Simulation summary

compound; space group; system; theory; remark; surface energy per unit area [J/m^2]
Mg2Au4CuSn; R-3m; (10-10) surface, 5.3 Å film; DFT-HSE06; doubtful: it includes the strain energy of another functional's geometry; 0.8
LaRhSi2; P21/m; (100) surface, 8.8 Å film; OFR2; doubtful: it includes the strain energy of another functional's geometry; 1.3
NbRh; P2/m; (001) surface, 4.5 Å film; DFT-HSE06; doubtful: it includes the strain energy of another functional's geometry; 2.2
HgZnSeTe(100); No. 31; 6.4 Å thin film; TM; doubtful: it includes the strain energy of another functional's geometry; 0.3
Y2Au2Bi(100); No. 127; 11.8 Å thin film; HSE12; doubtful: it includes the strain energy of another functional's geometry; 1.1
AcZnAsO(100); No. 129; 4.1 Å thin film; DFT-PBEsol; -; 0.8
SnPtS2Te2(110); No. 44; 10.8 Å thin film; DFT-HSE06; doubtful: it includes the strain energy of another functional's geometry; 0.5
Ti5Mo; P-1; (001) surface, 6.6 Å film; MACE-MPA-0 (machine-learned potential); -; 1.7
TaSnSe2; P63/mmc; (11-20) surface, 5.1 Å film; PET-OMat-S (machine-learned potential); -; 0.8
Mg4AgGa5(110); No. 123; 8.4 Å thin film; r2SCAN+SOC; doubtful: it includes the strain energy of another functional's geometry; 0.7
Ti2Ta; P6/mmm; (10-11) surface, 6.8 Å film; HSEsol; doubtful: it includes the strain energy of another functional's geometry; 2.6
TiGa2(001); No. 141; 12.1 Å thin film; HSEsol; doubtful: it includes the strain energy of another functional's geometry; 1.6
beryllium oxide(0001); No. 176; 5.5 Å thin film; PET-OMAD-S (machine-learned potential); -; 1.3
Ta2NbWRu2(100); No. 65; 8.9 Å thin film; DFT-HSE06; doubtful: it includes the strain energy of another functional's geometry; 2.9
TaCu5(101); No. 123; 5.2 Å thin film; DFT-PBEsol; -; 2.2
HoRh2B2C; I4/mmm; (100) surface, 3.7 Å film; PET-OMat-S (machine-learned potential); not the ground state; 1.7
AuAl(010); No. 62; 3.5 Å thin film; LDA+SOC; -; 1.4
CeBr3; P63/m; (0001) surface, 12.9 Å film; MACE-MPA-0 (machine-learned potential); -; 0.3
CaSn2Te3; Immm; (010) surface, 9.4 Å film; DFT-PBEsol; -; 0.3
Rb2PdF3Cl; Amm2; (110) surface, 3.5 Å film; DFT-HSE06; -; 0.1
BaAu2P4(100); No. 70; 4.9 Å thin film; rev-vdW-DF2; doubtful: it includes the strain energy of another functional's geometry; 0.9
BiInSe3(001); No. 62; 13.5 Å thin film; GAM; doubtful: it includes the strain energy of another functional's geometry; 0.0
NbVSb4(010); No. 8; 5.4 Å thin film; vdW-DF2; doubtful: it includes the strain energy of another functional's geometry; 0.8
In3NAsSb; Cm; (010) surface, 6.1 Å film; DFT-r2SCAN; -; 0.5